DFT results

[r2SCAN] low-density a-InGaZnO₄ (ρ = 5.53 g/cm³), H atom (neighbours Zn at 1.63 Å (which has 4 O), In at 1.98 Å (4 O); nearest O at 2.49 and 2.56 Å) at interstitial H (charge -1; as H on metal; nearest metals Zn at 1.6 Å, In at 2.0 Å, Zn at 3.2 Å, Zn at 3.3 Å and In at 3.7 Å) (remark: such values missed their lab check, which had only other elements; a learned potential made the glass; usually not the lowest form at this charge): C_Q (e²qQ/h) of ²H = 0.049 MHz, electric field gradient asymmetry parameter = 0.60